Simulation summary

We ran HSE06 on orthorhombic magnesium zinc mercury telluride Mg$_2$ZnHgTe$_4$ [Aem2] and found that its formation energy from the elements is -0.73 eV atom⁻¹.